Simulation summary

Q: What does r2SCAN with semicore states give for an O atom (bonded to 1 Ga and 2 Zn at 1.78 to 1.95 Å) in amorphous In-Ga-Zn oxide (In:Ga:Zn = 2:3:1) (defect-free, quenched sample 4) (remark: such values missed their lab check; a learned potential made the glass)?
A: The quadrupole coupling C_Q of ¹⁷O is 5.28 MHz.

Task: estimate the HSE06 on r2SCAN geometries result for an O atom (bonded to 3 In and 1 Ga; 2.51 Å from the defect) at an O vacancy holding one H (charge +1; as H on metal; the missing O was bonded to 2 In, 1 Ga and 1 Zn; nearest metals Ga at 1.8 Å, Zn at 2.1 Å, In at 2.2 Å, In at 2.5 Å and In at 3.4 Å) in amorphous In-Ga-Zn oxide (In:Ga:Zn = 3:2:1) (remark: such values missed their lab check; a learned potential made the glass).
Answer: quadrupole coupling C_Q of ¹⁷O 2.85 MHz

Task: estimate the HSE06 on r2SCAN geometries result for an O atom (bonded to 2 Ga and 2 Zn; 2.93 Å from the defect) at an O vacancy holding two H (charge 0; as two H on metals; the missing O was bonded to 2 Ga and 1 Zn; nearest metals Zn at 1.7 Å, Ga at 2.3 Å, Ga at 2.3 Å, Zn at 3.4 Å and Ga at 3.4 Å) in amorphous GaZnO_x (Ga/Zn = 1/2) (remark: such values missed their lab check; a learned potential made the glass).
Answer: quadrupole coupling C_Q of ¹⁷O -1.56 MHz

Task: estimate the LAK on r2SCAN geometries result for an O atom (bonded to 1 Ga and 3 Zn; 2.87 Å from the defect) at an O vacancy (charge 0; the missing O was bonded to 2 Ga and 2 Zn; nearest metals Ga at 1.5 Å, Ga at 1.6 Å, Zn at 2.5 Å, Zn at 2.8 Å and Zn at 3.3 Å) in amorphous In-Ga-Zn oxide (In:Ga:Zn = 1:1:4) (remark: such values missed their lab check; a learned potential made the glass; includes a lasting rearrangement of the glass).
Answer: quadrupole coupling C_Q of ¹⁷O 1.13 MHz

Task: estimate the HSE06 on r2SCAN geometries result for an O atom (bonded to 3 In and 1 Zn; 2.91 Å from the defect) at an O vacancy holding one H (charge +1; as H on metal; the missing O was bonded to 3 In and 1 Zn; nearest metals In at 2.1 Å, In at 2.2 Å, In at 2.5 Å, Zn at 2.7 Å and In at 3.6 Å) in amorphous InZnO_x (In/Zn = 2/1) (remark: such values missed their lab check; a learned potential made the glass; includes a lasting rearrangement of the glass; the sign means little, as η is near 1).
Answer: quadrupole coupling C_Q of ¹⁷O -2.63 MHz

Task: estimate the LAK on r2SCAN geometries result for an O atom (bonded to 2 Ga and 1 Zn at 1.83 to 1.93 Å) in amorphous GaZnO_x (Ga/Zn = 5/1) (defect-free, quenched sample 7) (remark: such values missed their lab check; a learned potential made the glass).
Answer: quadrupole coupling C_Q of ¹⁷O 5.34 MHz

Q: What does HSE06 on r2SCAN geometries give for an O atom (bonded to 2 In and 2 Ga; 3.31 Å from the defect) at an O vacancy (charge 0; the missing O was bonded to 2 In and 1 Ga; nearest metals In at 1.6 Å, Ga at 1.8 Å, In at 2.7 Å, Ga at 3.0 Å and Ga at 3.3 Å) in amorphous InGaO_x (In/Ga = 1/2) (remark: such values missed their lab check; a learned potential made the glass)?
A: The quadrupole coupling C_Q of ¹⁷O is 1.64 MHz.

Task: estimate the LAK on r2SCAN geometries result for an O atom (bonded to 1 In and 2 Ga; 3.65 Å from the defect) at an O vacancy (charge +2; the missing O was bonded to 3 Ga; nearest metals Ga at 1.9 Å, Ga at 2.2 Å, Ga at 2.8 Å, Ga at 3.0 Å and Ga at 3.3 Å) in amorphous In-Ga oxide (In:Ga = 1:5) (remark: such values missed their lab check; a learned potential made the glass; includes a lasting rearrangement of the glass).
Answer: quadrupole coupling C_Q of ¹⁷O 4.87 MHz

Q: What does LAK on r2SCAN geometries give for an O atom (bonded to 2 In, 1 Ga and 1 Zn at 1.92 to 2.22 Å) in amorphous In-Ga-Zn oxide (In:Ga:Zn = 3:1:1) (defect-free, quenched sample 8) (remark: such values missed their lab check; a learned potential made the glass)?
A: The quadrupole coupling C_Q of ¹⁷O is 2.90 MHz.

Task: estimate the HSE06 on r2SCAN geometries result for an O atom (bonded to 3 In; 3.85 Å from the defect) at an O vacancy (charge 0; the missing O was bonded to 3 In; nearest metals In at 1.9 Å, In at 2.0 Å, In at 2.3 Å, In at 2.5 Å and In at 3.4 Å) in am-In<sub>2</sub>O<sub>3</sub> (remark: such values missed their lab check; a learned potential made the glass; it may ionize in a larger cell; includes a lasting rearrangement of the glass).
Answer: quadrupole coupling C_Q of ¹⁷O 3.90 MHz

Task: estimate the LAK on r2SCAN geometries result for an O atom (bonded to 1 In and 3 Zn; 2.73 Å from the defect) at an O vacancy with one H 2.2 Å away (charge -1; as H on metal; the missing O was bonded to 1 In and 3 Zn; the metals nearest to the vacant site are Zn at 1.6 Å, In at 1.9 Å, Zn at 2.1 Å, Zn at 2.2 Å and Zn at 3.2 Å) in amorphous InZnO_x (In/Zn = 1/3) (remark: such values missed their lab check; a learned potential made the glass; the structure isn't a minimum in HSE06; it may ionize in a larger cell; metals trap two of the electrons, and in HSE06 such forms are almost never as stable as charge +1).
Answer: quadrupole coupling C_Q of ¹⁷O 2.10 MHz

Task: estimate the LAK on r2SCAN geometries result for an O atom (bonded to 3 Ga; 3.63 Å from the defect) at interstitial H (charge -1; as a hydroxyl; nearest metals Ga at 2.4 Å, Ga at 2.6 Å, Ga at 2.8 Å, Ga at 2.8 Å and Ga at 2.9 Å) in am-Ga<sub>2</sub>O<sub>3</sub> (remark: such values missed their lab check; a learned potential made the glass; metals trap two of the electrons).
Answer: quadrupole coupling C_Q of ¹⁷O 5.23 MHz

Task: estimate the LAK on r2SCAN geometries result for an O atom (bonded to 1 In and 3 Zn; 3.40 Å from the defect) at an O vacancy with one H 2.6 Å away (charge -1; as H on metal; the missing O was bonded to 2 In and 1 Zn; the metals nearest to the vacant site are Zn at 1.7 Å, In at 1.7 Å, In at 1.9 Å, In at 3.2 Å and Zn at 3.7 Å) in amorphous In-Zn oxide (In:Zn = 1:2) (remark: such values missed their lab check; a learned potential made the glass; metals trap two of the electrons, and in HSE06 such forms are almost never as stable as charge +1; the sign means little, as η is near 1).
Answer: quadrupole coupling C_Q of ¹⁷O -2.46 MHz

Task: estimate the r2SCAN with semicore states result for an O atom (bonded to 1 Ga and 3 Zn at 1.85 to 2.12 Å) in amorphous GaZnO_x (Ga/Zn = 1/1) (defect-free, quenched sample 7) (remark: such values missed their lab check; a learned potential made the glass).
Answer: quadrupole coupling C_Q of ¹⁷O 3.03 MHz

Task: estimate the LAK on r2SCAN geometries result for an O atom (bonded to 1 Ga and 3 Zn; 3.78 Å from the defect) at an O vacancy holding one H (charge -1; as H on metal; the missing O was bonded to 1 Ga and 3 Zn; nearest metals Zn at 1.6 Å, Zn at 2.2 Å, Zn at 2.2 Å, Ga at 2.3 Å and Zn at 3.3 Å) in amorphous Ga-Zn oxide (Ga:Zn = 1:5) (remark: such values missed their lab check; a learned potential made the glass; it may ionize in a larger cell; metals trap two of the electrons, and in HSE06 such forms are almost never as stable as charge +1).
Answer: quadrupole coupling C_Q of ¹⁷O 1.79 MHz

Task: estimate the DFT-r2SCAN result for an O atom (bonded to 4 In; 3.55 Å from the defect) at an O vacancy with one H 2.7 Å away (charge -1; as H on metal; the missing O was bonded to 3 In; the metals nearest to the vacant site are Ga at 1.6 Å, In at 2.1 Å, In at 2.1 Å, In at 2.2 Å and In at 3.9 Å) in amorphous 10:1:1 indium-gallium-zinc oxide (remark: such values missed their lab check; a learned potential made the glass; it may ionize in a larger cell; metals trap two of the electrons, and in HSE06 such forms are almost never as stable as charge +1).
Answer: quadrupole coupling C_Q of ¹⁷O 2.51 MHz and field-gradient asymmetry η 0.23